Simulation summary

| Compound | Symmetry | Case | Theory | Remark | RMS atomic displacement from lattice sites [Å] | Largest principal strain against the perfect crystal at equal volume, in any cell, uncertain by up to 2 points [%] |
|---|---|---|---|---|---|---|
| Al3Sc | Pm-3m | randomly placed Cl atoms on Al sites, 5.8 per 100 lattice sites, or 8% of the Al sites | PBEsol | many defects may have changed form on relaxing | 0.17 | 0.5 |